Calculated properties

Formula; Method; Remark; Result
glassy Ge39Si17Se44; r2SCAN+rVV10; a learned potential made the glass; "⟨Z*⟩ of Ge 1.03 e; ⟨Z*⟩ of Se -1.65 e; ⟨Z*⟩ of Si 1.89 e"
amorphous Si81La14Al5 oxynitride with 19% N; r2SCAN+rVV10; "a learned potential made the glass; this method failed its lab check; its conductivities tend to be low"; κAF(600 K) 1.04 W/(m K)
melt-quenched amorphous Co80Ta15Si5; r2SCAN meta-GGA; a learned potential made the glass; "density (d) 10.572 g/cm³; mean coordination 12.58; average bond distance 2.569 angstrom; formation energy relative to the pure elements 0.018 eV/atom"
glassy As49Te40Se11; r2SCAN+rVV10; a learned potential made the glass; "⟨Z*⟩ of As 0.79 e; ⟨Z*⟩ of Se -1.57 e; ⟨Z*⟩ of Te -0.56 e"
glassy Al0.63Mg0.27Hf0.05Si0.05O0.877N0.358; r2SCAN meta-GGA; a learned potential made the glass; static relative permittivity εr 10.054
glassy Ge17Sb51Te6Se26; r2SCAN+rVV10; a learned potential made the glass; "specific heat capacity in the harmonic approximation at 100 K 0.189 J/(g K); specific heat capacity in the harmonic approximation at 150 K 0.215 J/(g K); specific heat capacity in the harmonic approximation at 200 K 0.226 J/(g K); specific heat capacity in the harmonic approximation at 250 K 0.232 J/(g K); specific heat capacity in the harmonic approximation at 300 K 0.235 J/(g K); specific heat capacity in the harmonic approximation at 400 K 0.238 J/(g K)"
glassy In6Ge30Se64; r2SCAN with HSE06's shift; a learned potential made the glass; index of refraction at 1550 nm 2.580
amorphous Ge35Ga18Te26Se21; r2SCAN+rVV10; a learned potential made the glass; "⟨Z*⟩ of Ga 2.49 e; ⟨Z*⟩ of Ge 1.38 e; ⟨Z*⟩ of Se -2.12 e; ⟨Z*⟩ of Te -1.78 e"